At the DFT (r2SCAN) level, monoclinic MgMn6GaGe5 in Cm, monoclinic shows an electrons per atom (filled shells, Mn 3d) of 5.8, a band centre from the Fermi level (filled shells, Mn 3d) of -2.66 eV, an electrons per atom (filled shells, Ga 4s) of 1.3, a band centre from the Fermi level (filled shells, Ga 4s) of -6.32 eV, an electrons per atom (filled shells, Ga 4p) of 2.5 and a band centre from the Fermi level (filled shells, Ga 4p) of -3.19 eV. At the DFT (r2SCAN) level, tetragonal La6PdAu in I4/mmm, tetragonal shows an electrons per atom (filled shells, La 5d) of 2.3, a band centre from the Fermi level (filled shells, La 5d) of -1.13 eV, an electrons per atom (filled shells, La 4f) of 0.1, a band centre from the Fermi level (filled shells, La 4f) of -0.93 eV, an electrons per atom (filled shells, Pd 4d) of 9.2 and a band centre from the Fermi level (filled shells, Pd 4d) of -3.08 eV. At the DFT (r2SCAN) level, Sc5Rh4Sn in P4/mmm shows an electrons per atom (filled shells, Sn 5p) of 3.0 and a band centre from the Fermi level (filled shells, Sn 5p) of -3.09 eV. According to r²SCAN+rVV10, CsInSnBr4 in I4mm has an electrons per atom (filled shells, Cs 5p) of 6.0, a band centre from the valence band top (filled shells, Cs 5p) of -8.86 eV, an electrons per atom (filled shells, In 5s) of 2.0, a band centre from the valence band top (filled shells, In 5s) of -3.84 eV, an electrons per atom (filled shells, In 5p) of 0.7 and an electrons per atom (filled shells, Sn 5s) of 1.9. At the DFT (r2SCAN) level, ScMg3Ni4 in P4/mmm shows an electrons per atom (filled shells, Sc 3d) of 2.0, a band centre from the Fermi level (filled shells, Sc 3d) of -2.25 eV, an electrons per atom (filled shells, Ni 3d) of 9.0 and a band centre from the Fermi level (filled shells, Ni 3d) of -1.86 eV. According to DFT (r2SCAN), tetragonal Cr5As4 in I4/m, tetragonal has an electrons per atom (filled shells, Cr 3d) of 5.0, a band centre from the Fermi level (filled shells, Cr 3d) of -2.16 eV, an electrons per atom (filled shells, As 4s) of 1.6, a band centre from the Fermi level (filled shells, As 4s) of -11.13 eV, an electrons per atom (filled shells, As 4p) of 3.7 and a band centre from the Fermi level (filled shells, As 4p) of -3.27 eV. At the r²SCAN+U level, triclinic Mn(PO4)(OH) in P-1, triclinic shows an electrons per atom (filled shells, Mn 3d) of 4.7, a band centre from the valence band top (filled shells, Mn 3d) of -4.27 eV, an electrons per atom (filled shells, H 1s) of 0.3, a band centre from the valence band top (filled shells, H 1s) of -6.18 eV, an electrons per atom (filled shells, P 3p) of 1.0 and a band centre from the valence band top (filled shells, P 3p) of -5.26 eV. According to DFT (r2SCAN), tetragonal ThNi2B2C in I4/mmm, tetragonal has an electrons per atom (filled shells, B 2p) of 2.5, a band centre from the Fermi level (filled shells, B 2p) of -4.64 eV, an electrons per atom (filled shells, C 2p) of 3.2 and a band centre from the Fermi level (filled shells, C 2p) of -4.93 eV.